Calculated properties

formula & system & functional & remark & rigid dissociation energy for loss of neutral F (no atoms relaxed) [eV] \\
\hline
initially clean Si(100)-p(2×2) (asymmetric dimers) with 10.2 F/nm² added & recoil ejection of F from the surface, outermost F coordinated to 1 Si of the surface, kicked straight out along the normal, lateral cell area 1.18 nm², 0 K & r2SCAN & this method missed its lab check on differences between elements' cohesive energies & 5.73 \\